DFT results

According to r²SCAN, an O atom (bonded to 1 Ga and 3 Zn; 3.03 Å from the defect) at an O vacancy (charge 0; the missing O was bonded to 2 Ga and 1 Zn; nearest metals Zn at 1.4 Å, Ga at 1.6 Å, Ga at 2.6 Å, Ga at 3.2 Å and Zn at 3.5 Å) in a-InGaZnO4 (cooling rate 3 K/ps) (remark: not checked against measurements; a learned potential made the glass; with the core hole its sign may differ) has an initial-state contribution to the O 1s binding energy shift from the average over O atoms in the defect-free film of -0.11 eV and an initial-state oxygen 1s core-electron binding energy minus that of the same atom without the defect of -0.42 eV.